{"formula": "C", "sg": "Fd-3m", "case": "pair made of a native C interstitial and P on a lattice site (C_i–P_C)", "xc": "HSE06", "μ_spin(q = +2) [μB]": 1}
{"formula": "Mg4ZnO5", "sg": "C2/m", "case": "Al-for-Zn substitution (AlZn)", "xc": "r2SCAN with HSE06 band edges", "charge-state transition level (+1/0) referenced to the VBM [eV]": 5.36, "charge-state transition level (+1/0) under the CBM [eV]": 0.04}
{"formula": "Cu2Hg0.5Mn0.5SnS4", "sg": "I-42m", "case": "substitutionally disordered alloy", "xc": "r2SCAN", "mixing energy [meV/atom]": 1.5, "interaction parameter Ω [eV per shared site]": 0.047, "net spin moment m_s [μB per atom]": 0.00, "density ρ [g/cm^3]": 5.01, "volume expansion relative to Vegard's rule [%]": -0.1}
{"formula": "Ca2Al2Hf2O9", "sg": "Pbcn", "case": "O vacancy (VO), Wyckoff 8d, x = 0.01, y = 0.23, z = 0.93", "xc": "HSE06", "remark": "further charges may be stable", "charge-state transition level (+2/0) referenced to the VBM [eV]": 3.94, "charge-state transition level (+2/0) under the CBM [eV]": 2.91, "charge-state transition level (0/-1) referenced to the VBM [eV]": 6.24, "charge-state transition level (0/-1) under the CBM [eV]": 0.61, "charge-state transition level (-1/-2) referenced to the VBM [eV]": 6.27, "charge-state transition level (-1/-2) under the CBM [eV]": 0.57}